Computed values

## SrGaSn (space group P6̄m2, #187)
r2SCAN meta-GGA results
Ga 4s PDOS per atom integrated over occupied states: 1.2
centroid of the occupied Ga 4s PDOS (EF = 0): -7.26 eV
Ga 4p PDOS per atom integrated over occupied states: 2.6
centroid of the occupied Ga 4p PDOS (EF = 0): -3.01 eV
Sn 5s PDOS per atom integrated over occupied states: 1.3
centroid of the occupied Sn 5s PDOS (EF = 0): -8.28 eV

## CsNbS₄ (space group C2/c, #15)
r2SCAN+rVV10 shifted to the HSE06 gap results
long-wavelength refractive index: 2.33
ε∞: 5.43
refractive index at 589 nm: 2.68
static electronic birefringence: 0.295
Δn at 589 nm: 0.787
absorption threshold for vertical transitions at α = 1 μm⁻¹: 1.75 eV

## VP4O12 (space group C2/c)
r2SCAN+U results
volume per atom: 12.2 Å³ per atom

## Y2MgRh2 (space group C2/c)
r2SCAN meta-GGA results
interband contribution to ε2 at 3 eV: 16
interband contribution to ε2 at 5 eV: 6.4